Simulation summary

compound & symmetry & system & functional & result \\
\hline
Al$_6$IrNiPt$_2$ & P3m1 & - & optPBE-vdW & density of states within about 0.2 eV of the Fermi level 0.287 states/eV per atom \\
RhPtCuAl$_{3}$ & Pmm2 & - & BEEF-vdW & energy of formation -0.25 eV/atom \\
carbon dioxide (CO$_{2}$) & P4$_{2}$/mnm & P = 4 GPa & rVV10 & calculated band gap 6.36 eV \\
HgGaTe2 & I4/mcm & - & MS-PBEl & density of states within about 0.2 eV of the Fermi level 0.488 states/eV per atom \\